Computed values

formula	space group	system	theory	result	experimental value
BCT-zinc oxide	-	-	PBE+D3(BJ)	mass density 5.354 g/cm3; ⟨d_NN⟩ 1.953 Å; a-axis lattice constant 5.552 Å; c 3.275 Å; d_min(Zn–any atom) 1.953 Å	ZnO (P63mc): density 5.61 g/cm³ (theoretical density)
Zn3O4	Fd-3m	+2.4% biaxial strain in the (111) plane, other dimensions held	DFT (PBEsol)	direction-averaged in-plane stress σ_ip (positive for tension) 7.764 GPa	-
Ga2O7PSc	Cm, #8	-	GW (G0W0 from PBEsol)	calculated minimum direct band gap 6.520 eV	-
N4NbZr3	Cmmm, #65	-	DFT (PBE)	V/N 12 Å³/atom	-